Calculated properties

[ωB97M-V//r²SCAN+rVV10] fluorinated α-Al2O3(0001) with 10.2 F/nm², reaction Al* + F* + C2H6(g) → Al(C2H5)* + HF(g) at a top Al atom (originally bonded to 3 F and 3 O), in a rebuilt form of the surface, 1.37 nm² cell (remark: not checked against measurements; a state may be metastable; the starting site has a lower form; the surface has many rebuilt forms, and lower ones may exist): reaction energy of the ligand's uptake = 1.81 eV